Mg6Pd5Pt (Cmmm, #65) was studied in r2SCAN, where its reflectance at a wavelength of 450 nm equals 53 %, its reflectance at a wavelength of 550 nm equals 64 %, its reflectance at a wavelength of 633 nm equals 69 % and its reflectance at a wavelength of 650 nm equals 70 %.

CaSc4Au5 (P4/mmm, #123) was studied in r2SCAN, where its reflectance at a wavelength of 450 nm equals 29 %, its reflectance at a wavelength of 550 nm equals 36 %, its reflectance at a wavelength of 633 nm equals 51 % and its reflectance at a wavelength of 650 nm equals 53 %.

Er5S7 (C2/m) was studied in r2SCAN, where its reflectance at a wavelength of 450 nm equals 19 %, its reflectance at a wavelength of 550 nm equals 15 %, its reflectance at a wavelength of 633 nm equals 14 % and its reflectance at a wavelength of 650 nm equals 14 %.

Within r2SCAN, Ru6Ga5Ge (Cmmm, #65) is found to have a reflectance at a wavelength of 450 nm of 46 %, a reflectance at a wavelength of 550 nm of 36 %, a reflectance at a wavelength of 633 nm of 24 % and a reflectance at a wavelength of 650 nm of 24 %.

Within r2SCAN, Rh5Zn2SiB2 (P4/mbm, #127) is found to have a reflectance at a wavelength of 450 nm of 46 %, a reflectance at a wavelength of 550 nm of 48 %, a reflectance at a wavelength of 633 nm of 50 % and a reflectance at a wavelength of 650 nm of 51 %.

La4Ru3C5 (C2/m, #12) was studied in r2SCAN, where its reflectance at a wavelength of 450 nm equals 44 %, its reflectance at a wavelength of 550 nm equals 44 %, its reflectance at a wavelength of 633 nm equals 48 % and its reflectance at a wavelength of 650 nm equals 48 %.

Within r2SCAN, BaPtSnSi2 (I4mm, #107) is found to have a reflectance at a wavelength of 450 nm of 52 %, a reflectance at a wavelength of 550 nm of 50 %, a reflectance at a wavelength of 633 nm of 47 % and a reflectance at a wavelength of 650 nm of 47 %.

Within r2SCAN, Sr2Rh5B2 (R-3m, #166) is found to have a reflectance at a wavelength of 450 nm of 41 %, a reflectance at a wavelength of 550 nm of 50 %, a reflectance at a wavelength of 633 nm of 54 % and a reflectance at a wavelength of 650 nm of 55 %.

Within r2SCAN, BaAu2Zn2In (P-3m1, #164) is found to have a reflectance at a wavelength of 450 nm of 68 %, a reflectance at a wavelength of 550 nm of 63 %, a reflectance at a wavelength of 633 nm of 63 % and a reflectance at a wavelength of 650 nm of 64 %.

NiPdZn4 (C2/m, #12) was studied in r2SCAN, where its reflectance at a wavelength of 450 nm equals 53 %, its reflectance at a wavelength of 550 nm equals 57 %, its reflectance at a wavelength of 633 nm equals 62 % and its reflectance at a wavelength of 650 nm equals 63 %.

Within r2SCAN, IrSn4 (I41/acd) is found to have a reflectance at a wavelength of 450 nm of 59 %, a reflectance at a wavelength of 550 nm of 58 %, a reflectance at a wavelength of 633 nm of 58 % and a reflectance at a wavelength of 650 nm of 58 %.

Within r2SCAN, Cs2YZn3F12 (R-3m) is found to have a reflectance at a wavelength of 450 nm of 2 %, a reflectance at a wavelength of 550 nm of 2 %, a reflectance at a wavelength of 633 nm of 3 % and a reflectance at a wavelength of 650 nm of 2 %.

Within r2SCAN, SrCaPd (P21/c) is found to have a reflectance at a wavelength of 450 nm of 37 %, a reflectance at a wavelength of 550 nm of 56 %, a reflectance at a wavelength of 633 nm of 62 % and a reflectance at a wavelength of 650 nm of 63 %.

Ca2InSnN (P4/mmm, #123) was studied in r2SCAN, where its reflectance at a wavelength of 450 nm equals 52 %, its reflectance at a wavelength of 550 nm equals 59 %, its reflectance at a wavelength of 633 nm equals 56 % and its reflectance at a wavelength of 650 nm equals 56 %.

Fe5Ni2Pt (I4/mmm) was studied in r2SCAN, where its reflectance at a wavelength of 450 nm equals 56 %, its reflectance at a wavelength of 550 nm equals 61 %, its reflectance at a wavelength of 633 nm equals 62 % and its reflectance at a wavelength of 650 nm equals 62 %.

Within r2SCAN, AuTl2 (I4/mcm, #140) is found to have a reflectance at a wavelength of 450 nm of 69 %, a reflectance at a wavelength of 550 nm of 67 %, a reflectance at a wavelength of 633 nm of 67 % and a reflectance at a wavelength of 650 nm of 67 %.

Within r2SCAN, Ba3Au4Zn2In2 (P-3m1, #164) is found to have a reflectance at a wavelength of 450 nm of 49 %, a reflectance at a wavelength of 550 nm of 53 %, a reflectance at a wavelength of 633 nm of 59 % and a reflectance at a wavelength of 650 nm of 59 %.

Within r2SCAN, Ca3Ag3AsP2 (P-62m, #189) is found to have a reflectance at a wavelength of 450 nm of 47 %, a reflectance at a wavelength of 550 nm of 38 %, a reflectance at a wavelength of 633 nm of 35 % and a reflectance at a wavelength of 650 nm of 36 %.

Ca2Au4Ga3Ge (P-4m2, #115) was studied in r2SCAN, where its reflectance at a wavelength of 450 nm equals 60 %, its reflectance at a wavelength of 550 nm equals 67 %, its reflectance at a wavelength of 633 nm equals 71 % and its reflectance at a wavelength of 650 nm equals 72 %.

Sc2GaSi2 (P4/mbm, #127) was studied in r2SCAN, where its reflectance at a wavelength of 450 nm equals 57 %, its reflectance at a wavelength of 550 nm equals 53 %, its reflectance at a wavelength of 633 nm equals 53 % and its reflectance at a wavelength of 650 nm equals 52 %.

VFe4 (I4/m) was studied in r2SCAN, where its reflectance at a wavelength of 450 nm equals 51 %, its reflectance at a wavelength of 550 nm equals 54 %, its reflectance at a wavelength of 633 nm equals 52 % and its reflectance at a wavelength of 650 nm equals 52 %.

Within r2SCAN, Sr4Pt3Au (Pmm2) is found to have a reflectance at a wavelength of 450 nm of 45 %, a reflectance at a wavelength of 550 nm of 42 %, a reflectance at a wavelength of 633 nm of 42 % and a reflectance at a wavelength of 650 nm of 42 %.

Sr2Ca3Si7 (P-62m, #189) was studied in r2SCAN, where its reflectance at a wavelength of 450 nm equals 42 %, its reflectance at a wavelength of 550 nm equals 36 %, its reflectance at a wavelength of 633 nm equals 35 % and its reflectance at a wavelength of 650 nm equals 35 %.

AgAuZn4 (C2/m, #12) was studied in r2SCAN, where its reflectance at a wavelength of 450 nm equals 72 %, its reflectance at a wavelength of 550 nm equals 74 %, its reflectance at a wavelength of 633 nm equals 76 % and its reflectance at a wavelength of 650 nm equals 76 %.

RhIr2Zn5 (I4/mmm, #139) was studied in r2SCAN, where its reflectance at a wavelength of 450 nm equals 56 %, its reflectance at a wavelength of 550 nm equals 58 %, its reflectance at a wavelength of 633 nm equals 57 % and its reflectance at a wavelength of 650 nm equals 57 %.

Y2ScAgO (P4/mmm, #123) was studied in r2SCAN, where its reflectance at a wavelength of 450 nm equals 47 %, its reflectance at a wavelength of 550 nm equals 54 %, its reflectance at a wavelength of 633 nm equals 48 % and its reflectance at a wavelength of 650 nm equals 48 %.

YRh4O8 (R-3m) was studied in r2SCAN, where its reflectance at a wavelength of 450 nm equals 28 %, its reflectance at a wavelength of 550 nm equals 25 %, its reflectance at a wavelength of 633 nm equals 21 % and its reflectance at a wavelength of 650 nm equals 21 %.

HfPt9Zn2 (P4/mmm, #123) was studied in r2SCAN, where its reflectance at a wavelength of 450 nm equals 67 %, its reflectance at a wavelength of 550 nm equals 60 %, its reflectance at a wavelength of 633 nm equals 54 % and its reflectance at a wavelength of 650 nm equals 53 %.

Within r2SCAN, Ta3NbCo2 (Fmm2, #42) is found to have a reflectance at a wavelength of 450 nm of 56 %, a reflectance at a wavelength of 550 nm of 59 %, a reflectance at a wavelength of 633 nm of 61 % and a reflectance at a wavelength of 650 nm of 61 %.

Y6Zn23 (Fm-3m, #225) was studied in r2SCAN, where its reflectance at a wavelength of 450 nm equals 57 %, its reflectance at a wavelength of 550 nm equals 60 %, its reflectance at a wavelength of 633 nm equals 59 % and its reflectance at a wavelength of 650 nm equals 60 %.

Within r2SCAN, TaP3 (Imm2, #44) is found to have a reflectance at a wavelength of 450 nm of 47 %, a reflectance at a wavelength of 550 nm of 41 %, a reflectance at a wavelength of 633 nm of 41 % and a reflectance at a wavelength of 650 nm of 41 %.

Within r2SCAN, HgPdIr2O6 (Cmmm, #65) is found to have a reflectance at a wavelength of 450 nm of 36 %, a reflectance at a wavelength of 550 nm of 38 %, a reflectance at a wavelength of 633 nm of 32 % and a reflectance at a wavelength of 650 nm of 30 %.